Computed values

[GGA-PBEsol] Cd2SeTe (R3m): lowest q = 0 optical phonon frequency ν_opt (minus sign if imaginary) = 29.29 cm^-1
[r²SCAN] theta-TaN (P-6m2), uniaxial strain ∥ [0001]: +3.6%: lowest q = 0 optical phonon frequency ν_opt (minus sign if imaginary) = 482.5 cm^-1
[PET-OMat-S (machine-learned potential)] Zr2Mo5CrN8 (P2/m): lowest q = 0 optical phonon frequency ν_opt (minus sign if imaginary) = -164.5 cm^-1
[PET-OMat-S (machine-learned potential)] SnPb2CGe2 (I-4m2): lowest q = 0 optical phonon frequency ν_opt (minus sign if imaginary) = 40.38 cm^-1